[RPBE] titanium cluster (n = 2) on a bare TiC(100) substrate, minimum-energy configuration found, non-reacted with the surface (remark: the same calculation in r2SCAN+rVV10 missed its lab check): per-atom dissociation energy of the supported cluster into isolated adatoms = 0.26 eV, ΔE for detaching one adatom to infinite separation on the surface = 0.51 eV, E_form per atom (vs. bulk metal) = 0.99 eV, average binding energy per atom of the supported cluster, free-atom reference (positive = bound) = 3.82 eV
[r2SCAN] amorphous In-Ga-Zn oxide (In:Ga:Zn = 1:3:6), 16 O atoms (those within 4 Å of the defect) at an O vacancy holding one H (charge -1; as H on metal; the missing O was bonded to 1 Ga and 3 Zn; nearest metals Zn at 1.4 Å, Zn at 1.4 Å, Zn at 1.6 Å, Zn at 3.4 Å and Zn at 3.4 Å) (remark: not checked against measurements; a learned potential made the glass; metals trap two of the electrons, and in HSE06 such forms are almost never as stable as charge +1; without the cell's charged background, about 0.2 eV higher per unit of positive charge): mean initial-state ΔE_B(O 1s) relative to the same atoms with no defect = -0.15 eV
[r2SCAN] non-crystalline InGaZnO₄ formed by cooling at 3 kelvin per picosecond, O atom (bonded to 1 Ga and 2 Zn at 1.79 to 2.02 Å), non-defective cell, melt-quench realization 7 (remark: such values missed their lab check; a learned potential made the glass): C_Q(¹⁷O) = 4.77 MHz, η_Q = 0.37
[HSE06] an O vacancy near the interface of SiO2 on the polar faces of 4H-SiC, 3.1 Å into the amorphous SiO2 from interface 1, the Si face, (0001), of 4H-SiC against SiO2, total charge 0, reaction: Si-Si + H2 → Si-H + H-Si (remark: one path at one site in one model; not checked against measurements): initial-state energy on the reaction path, measured from the bare neutral site and isolated H₂ = 0.68 eV, saddle-point energy relative to the neutral site and H₂ at infinite separation = 2.42 eV, relative energy of the final state (zero: separated neutral site and H₂ gas molecule) = -0.13 eV
[ωB97M-V/SMD//B3LYP-D4] splitting of the silicon model compound Si(SiH₃)₂(OH)-SiH₃ at the Si-Si bond by the OH⁻ anion in water, associative attack at 1 molar etchant, with 3 more water molecules included explicitly (remark: this method missed its lab check): relative free energy of the product complex (PC) at 25 °C, with the sum of the isolated reactants set to zero = -96.6 kJ/mol
[r2SCAN+rVV10] perovskite cell of 8 SrTiO₃ units with 7 of its titanium atoms replaced by hafnium, unstressed P1̄ structure, one quasi-random configuration, a ≤ b ≤ c in pseudocubic notation (remark: not checked against measurements): lattice parameter along the a axis = 4.050 Å, b-axis length = 4.055 Å, cell length c = 4.057 Å, unit-cell volume per formula unit (V/Z) = 66.64 Å^3, average bond angle at anions shared by neighboring octahedra = 159.1 °, maximum lattice angle deviation from 90° = 0.1 °
[HSE06 on r2SCAN geometries] a-InGaZnO (In:Ga:Zn = 2:1:2), H atom (neighbours Ga at 1.75 Å (which has 4 O), Ga at 1.87 Å (4 O); nearest O at 2.56 and 2.60 Å) at an O vacancy holding one H (charge 0; as H on metal; the missing O was bonded to 2 In and 1 Ga; nearest metals Ga at 1.6 Å, In at 1.8 Å, In at 3.2 Å, Ga at 3.2 Å and Zn at 3.5 Å) (remark: a learned potential made the glass; this form is never the stable one in HSE06): s-like net spin within the atom's PAW radius = 0.026 electrons
[rev-vdW-DF2//r2SCAN+rVV10] hexafluorobutadiene adsorbed on bare rutile TiO2(110), associative (non-dissociative) adsorption at 0.87 nm⁻² (remark: not checked against measurements; the gap nearly closes, so it's sensitive to the cell and method; depends on the slab's thickness): E_slab+ads − E_slab − E_ads,free = -1.24 eV
[rev-vdW-DF2] reaction Zn(Me-amd)* → Zn* + Me-amd* on Cu(111), Me-amd: N,N'-dimethylacetamidinate (remark: the saddle has no imaginary mode on a rigid slab): Zn-N bond length in the transition state (breaking bond) = 2.56 Å, net Bader charge of the adsorbate at the transition state = -0.25 e, ΔZPE‡ (forward) = -0.01 eV
[HSE06-D3(BJ)//r2SCAN+rVV10] amorphous HfO2 with 6.7 OH per nm², MoCl5 adsorbed on a full inhibitor layer of butanethiol (bound by BuSH + OH* → C4H9S* + H2O; 3.3 per nm²), 1.19 nm² cell (remark: not checked against measurements; includes a rearrangement of the surface; one patch of a glass that a learned potential made): adsorption energy for molecular (undissociated) adsorption, negative if favourable = -1.73 eV
[ωB97M-V/C-PCM//B3LYP-D4] the aqueous cleavage of the Si-N bond of SiF3-NH2 (a cluster model of silicon nitride) by water (helped by H3PO4), 3 further explicit waters, etchant at 1 mol/L, associative path (remark: this method missed its lab check; no saddle was found, so a constrained structure stands in for it): free energy of the Si–O bond-forming transition state TS1 relative to the isolated reactants at 25 °C = 34.1 kJ/mol
[r2SCAN] Si on the Rh site at the coincidence interface between RhAl(110) and O-terminated α-quartz SiO₂(0001), on the most open Rh position, 1 solute per 1.25 nm², 10:6 surface-cell ratio, 0° in-plane rotation, SiO₂ under 0.9% and -1.1% strain (remark: not checked against measurements; an idealized interface, with no sites tried inside the SiO2; the partner has distorted): segregation energy E_seg (zero: solute substituting in bulk RhAl, negative: bound) = -6.48 eV
[r2SCAN+rVV10] a 3-atom Cu cluster on Si(111), with one CH3 on each top Si atom, lowest form found, unreacted with the surface (remark: this method missed its lab check; may include a change of the surface itself): E_form per atom (vs. bulk metal) = 2.48 eV, average binding energy per atom of the supported cluster, free-atom reference (positive = bound) = 1.66 eV
[HSE06 on r2SCAN geometries] In-Zn-O in the amorphous phase (In:Zn at. ratio 5:1), O atom (of a hydroxyl; neighbours In at 2.24 Å (which has 6 O), In at 2.27 Å (6 O), In at 2.33 Å (6 O); H at 1.007 Å; 1.01 Å from the defect) at interstitial H (charge +1; as a hydroxyl; nearest metals Zn at 2.2 Å, In at 2.5 Å, In at 2.5 Å, Zn at 2.7 Å and In at 2.8 Å) (remark: such values missed their lab check; a learned potential made the glass; the sign means little, as η is near 1): C_Q(¹⁷O) = 4.43 MHz, η_Q = 0.86
[r2SCAN+rVV10//rev-vdW-DF2] CH₃CH(CH₃)NCH₂ adsorbed on the (010) surface of NiSi with mixed Ni/Si termination (lattice parameters b < a < c) (remark: the same calculation in rev-vdW-DF2 missed its lab check on binding energies): harmonic Gibbs free energy of adsorption at 10 Pa and 200 °C = -1.49 eV, harmonic Gibbs free energy of adsorption at 10 Pa and 300 °C = -1.21 eV, harmonic Gibbs free energy of adsorption at 10 Pa and 400 °C = -0.92 eV
[transition-state theory on HSE06-D3(BJ)//r2SCAN+rVV10] amorphous SiO2 with 4.1 OH per nm², carrying the product of O-H* + Mo(C6H6)2 → O-Mo(C6H6)(C6H6·H)*, reaction Mo(C6H6)(C6H6·H)* + H2 → MoH(C6H6)(C6H6·H)* + H* (with that H on an atom that held the fragment, and then MoC12H14 leaves to the gas), 1.45 nm² supercell, gas pressure 10 Pa (remark: not checked against measurements; a lower path may exist; an upper limit; one patch of a glass that a learned potential made; the precursor's own reaction is doubtful; the slab has a lower form; with estimated vibrations): log10(net TOF / s⁻¹) at 150 °C, without competing reactions = -5.1, log10(net TOF / s⁻¹) at 250 °C, without competing reactions = -2.8, log10(net TOF / s⁻¹) at 350 °C, without competing reactions = -1.6, log10(net TOF / s⁻¹) at 450 °C, without competing reactions = -0.9